First-principles data

crystal & system & theory & remark & free energy of adsorption with harmonic vibrational contributions at 200 °C and 10 Pa [eV] & free energy of adsorption with harmonic vibrational contributions at 300 °C and 10 Pa [eV] & free energy of adsorption with harmonic vibrational contributions at 400 °C and 10 Pa [eV] \\
\hline
Al(N(CH$_3$)$_2$)2Cp(ads) on aluminum/scandium-terminated Al$_3$Sc(111) & - & rev-vdW-DF2 & this method missed its lab check on binding energies & -0.53 & -0.19 & 0.13 \\
cyclo[CH(CH3)CH2CH2CH2CH2] adsorbed on Ir(111) & - & optB88-vdW//rev-vdW-DF2 & the same calculation in rev-vdW-DF2 missed its lab check on binding energies & 0.33 & 0.59 & 0.84 \\
CH$_3$Cl on Si-terminated NiSi$_2$(111) & - & rev-vdW-DF2 & this method missed its lab check on binding energies & 0.75 & 0.94 & 1.13 \\
HCOOH adsorbed on Ru(10-15) & - & RPBE//rev-vdW-DF2 & the same calculation in rev-vdW-DF2 missed its lab check on binding energies; some starts fell apart, so it may be short-lived & 0.75 & 1.01 & 1.26 \\
SiH$_3$CH$_2$CHCH$_2$ adsorbed on the Ni/Si termination of NiSi(111) & - & RPBE//rev-vdW-DF2 & the same calculation in rev-vdW-DF2 missed its lab check on binding energies; some starts fell apart, so it may be short-lived & 0.69 & 0.98 & 1.27 \\
cyclo[C(CH2CH3)CH2CH2CH2CH] adsorbed on Al-terminated RuAl(100) & - & r2SCAN+rVV10//rev-vdW-DF2 & the same calculation in rev-vdW-DF2 missed its lab check on binding energies & 0.54 & 0.82 & 1.11 \\
MoOBr3 adsorbed on Mo/Si-terminated tetragonal MoSi2(110) & - & optB88-vdW//rev-vdW-DF2 & the same calculation in rev-vdW-DF2 missed its lab check on binding energies & -3.33 & -3.02 & -2.71 \\
chd adsorbed on Al-terminated Al3Ti(110) & chd: 1,3-cyclohexadiene & r2SCAN+rVV10//rev-vdW-DF2 & the same calculation in rev-vdW-DF2 missed its lab check on binding energies & 0.47 & 0.73 & 0.98 \\
C$_2$H$_2$ on the Ru/Si-terminated CsCl-type RuSi(110) surface & - & optB88-vdW//rev-vdW-DF2 & the same calculation in rev-vdW-DF2 missed its lab check on binding energies & -0.47 & -0.21 & 0.05 \\
CH$_3$Cl adsorption on Ni-terminated δ-Ni$_2$Si(100), axes ordered b < a < c & - & RPBE//rev-vdW-DF2 & the same calculation in rev-vdW-DF2 missed its lab check on binding energies & 0.86 & 1.08 & 1.29 \\
SiF2 adsorbed on Si/Ti-terminated Ti5Si3(0001) & - & rev-vdW-DF2 & this method missed its lab check on binding energies; the program warned about an electronic state & -1.35 & -1.08 & -0.82 \\
adsorbed CH$_3$CH$_2$CH$_2$CH$_3$ on Rh(211) & - & optB88-vdW//rev-vdW-DF2 & the same calculation in rev-vdW-DF2 missed its lab check on binding energies & 0.32 & 0.54 & 0.77 \\
HCHO on Al-terminated Al$_3$Ta(110) & - & RPBE//rev-vdW-DF2 & the same calculation in rev-vdW-DF2 missed its lab check on binding energies & 0.46 & 0.72 & 0.99 \\
Al(dmap)Cl2 adsorbed on Al-terminated θ-CuAl2(001) & dmap: 1-dimethylamino-2-propoxide & rev-vdW-DF2 & this method missed its lab check on binding energies & -0.44 & -0.16 & 0.12 \\
adsorbed SiH$_3$OH on W(110) & - & optB88-vdW//rev-vdW-DF2 & the same calculation in rev-vdW-DF2 missed its lab check on binding energies; some starts fell apart, so it may be short-lived & -1.35 & -1.08 & -0.82 \\
CH$_4$ adsorbed on the Al/Rh termination of RhAl(110) & - & r2SCAN+rVV10//rev-vdW-DF2 & the same calculation in rev-vdW-DF2 missed its lab check on binding energies & 0.64 & 0.79 & 0.93 \\